DFT results

Compound & Method & Remark & Result \\
\hline
InGaZnO$_4$ (11$\bar{2}$0) [R3m] covered by YAg (110) [Pm$\bar{3}$m] & r2SCAN+rVV10 & this method failed a lab check: work of separation & work of separation 2.88 J/m² \\
Ta$_4$N$_5$ (001) [I4/m] deposited on SiC$_2$N$_4$ (100) [Pn$\bar{3}$m] & r2SCAN+rVV10 with HSE06 band edges & this method failed a lab check: a barrier's change between two metals on one substrate & electron barrier 3.13 eV; hole barrier 2.43 eV \\
Pm-3m ScPd3(111) on R-3 ZnPtF6(01-12) & r2SCAN+rVV10 & - & shortest distance across 1.95 Å; interface dipole -1.95 eV \\
AsS$_2$ (100) [P2$_1$] covered by Sr$_2$Si (001) [Pnma] & r2SCAN+rVV10 & - & work of separation 1.83 J/m²; shortest distance across 2.17 Å; interface dipole -2.18 eV \\